amorphous SiO2/largely crystalline HfO2 with an oxide layer of 50% Ac and 50% Zr / DFT (r2SCAN) (remark: a learned potential made the glass) / Vth shift: -0.488 V / additional thickness: 2.978 Å / formation energy per cation from the crystalline oxide: -0.223 eV
ScH2/O-terminated diamond(100) metal-semiconductor junction / DFT (r2SCAN) / interface energy per unit area: -6.87 J/m^2
tetragonal SrWO4(112)/tetragonal CuAlSe2(101) stack / r2SCAN+rVV10 with HSE06 band edges / VBO (SrWO4 − CuAlSe2): -3.44 eV / CBO (SrWO4 − CuAlSe2): 0.20 eV
tetragonal Hf3Te2(001) on a cubic MgO(100) substrate / r2SCAN+rVV10 with HSE06 band edges (remark: this method failed a lab check: a barrier's change between two metals on one substrate) / Schottky barrier to the conduction band: 4.55 eV / Schottky barrier to the valence band: 2.14 eV
Sc5Si3 on AlGaN2(0001) / DFT (r2SCAN) / interface energy per unit area: -0.71 J/m^2
InxGa1−xP (x = 0.5625)–Al0.75Ga0.25As0.5P0.5 heterointerface grown on GaAs(110) / HSE06 + spin-orbit coupling / CBO (Al0.75Ga0.25As0.5P0.5 − In0.5625Ga0.4375P): -0.004 eV / VBO (In0.5625Ga0.4375P − Al0.75Ga0.25As0.5P0.5): 0.143 eV / calculated band gap Eg of In0.5625Ga0.4375P: 1.851 eV / calculated band gap Eg of Al0.75Ga0.25As0.5P0.5: 1.989 eV
cubic NiSi2(110) with a monoclinic La2Si2O7(011) overlayer / r2SCAN+rVV10 (remark: this method missed its lab check) / bulk static εr of the film material along the surface normal: 11.3 / bulk ε∞ of the film material along the surface normal: 3.26
Nb3Rh on AlGaAs2(110) / DFT (r2SCAN) / interface energy per unit area: 0.75 J/m^2
orthorhombic SnWO4(010) with a hexagonal MoP(0001) overlayer / r2SCAN+rVV10 / shortest distance across the interface: 2.08 Å / interface dipole potential: 0.33 eV
TiAl(101) in contact with ZrO2(001) (baddeleyite type) / r2SCAN+rVV10 with HSE06 band edges / Schottky barrier to the conduction band: 0.93 eV
arsenic impurity on the Si site at the C49 TiSi2(010)/Si(001) interface, incorporated dose: 1.69x10^14 at/cm2 / DFT (r2SCAN) (remark: an idealized interface; this method failed its lab check) / change in n-type Schottky barrier height (doped − undoped): 0.07 eV
Ga0.6Lu0.4O1.5 gate dielectric on 4H-SiC / r2SCAN with hybrid band edges (remark: a learned potential made the glass; this method failed a lab check: barrier for electrons) / electron barrier height: -0.245 eV
Ge0.6Hf0.4O1.22N0.52 gate dielectric on 4H-SiC / r2SCAN with hybrid band edges (remark: a learned potential made the glass) / hole barrier height: 1.209 eV
Ga(010) on Mg-ended KMgF3(001) (cubic perovskite structure) / r2SCAN+rVV10 with HSE06 band edges / Schottky barrier to the conduction band: 5.08 eV
orthorhombic OsP2(101)/cubic TiPtGe(100) stack / r2SCAN+rVV10 with HSE06 band edges / VBO (OsP2 − TiPtGe): -0.16 eV / CBO (OsP2 − TiPtGe): -0.28 eV
Si in place of Ga at the interface of TiN(111) on GaN(10-10), 0.76×10¹⁴ per cm² / DFT (r2SCAN) (remark: another sort of site lies lower; an idealized interface; this method failed its lab check on Si and Ge) / change in n-type Schottky barrier height (doped − undoped): -0.05 eV